- amorphous In-Ga-Zn oxide (In:Ga:Zn = 1:1:4), Zn atom (bonded to 4 O; 3.14 Å from the defect) at interstitial H (charge -1; as a hydroxyl; nearest metals Zn at 2.5 Å, Zn at 2.7 Å, Zn at 2.8 Å, Zn at 2.8 Å and Ga at 3.0 Å): r²SCAN (remark: not checked against measurements; a learned potential made the glass; metals trap two of the electrons, and in HSE06 such forms are almost never as stable as charge +1; without the cell's charged background, about 0.2 eV higher per unit of positive charge; with the core hole its sign may differ) initial-state ΔBE(Zn 1s) vs. the Zn mean in the defect-free film -0.03 eV, Zn 1s BE shift (initial state only, same atom, defective minus pristine) 0.01 eV
- a-GaZnO (Ga:Zn = 1:5), Zn atom (bonded to 4 O; 3.79 Å from the defect) at an O vacancy (charge 0; the missing O was bonded to 1 Ga and 2 Zn; nearest metals Ga at 1.5 Å, Zn at 1.5 Å, Zn at 1.8 Å, Ga at 3.1 Å and Zn at 3.2 Å): r²SCAN (remark: not checked against measurements; a learned potential made the glass; with the core hole its sign may differ) initial-state ΔBE(Zn 1s) vs. the Zn mean in the defect-free film -0.07 eV, Zn 1s BE shift (initial state only, same atom, defective minus pristine) -0.04 eV